Calculated properties

Calculations on LiMgAgSn [F$\bar{4}$3m, cubic] with DFT (r2SCAN) (remark: without LO-TO splitting) yield a maximum zone-center phonon frequency (no LO-TO splitting) of 304 cm-1.